Compound, System, Functional, "Calculated band gap of the thin slab before the reaction step, including surface states [eV]", "Calculated HOMO–LUMO gap of the thin slab at the transition state, including surface states [eV]", "Calculated electronic band gap of the thin slab model at the end of the step, including surface states, with any evolved gas removed [eV]"
α-cristobalite SiO₂ cut along the (101) plane and hydroxylated to 4.9 Q³ Si–OH groups per nm², "etch step (*CH2)SiF(CH3)2 + H2O(g) → *CH3 + SiF(CH3)2(OH)(g) (H2O breaking the last Si-C back bond), 1.63 nm² surface cell", r2SCAN+rVV10, 6.52, 5.93, 6.58